Simulation summary

We ran harmonic transition-state theory on optB88-vdW//rev-vdW-DF2 on the reaction RuCp2* + O* → Ru(Cp)* + cyclo[CH(O)CHCHCHCH]* on Ru(0001) (remark: the same calculation in rev-vdW-DF2 missed its lab check on barriers; the path may rise further; only an estimate, as no saddle converged) and found that its log10 of the forward rate constant in s⁻¹ (200 °C, per site at unit coverages) is -0.5, its log10 of the forward rate constant in s⁻¹ (300 °C, per site at unit coverages) is 1.7, its log10 of the forward rate constant in s⁻¹ (400 °C, per site at unit coverages) is 3.3 and its log10 of the backward rate constant in s⁻¹ (300 °C, per site at unit coverages) is -5.4.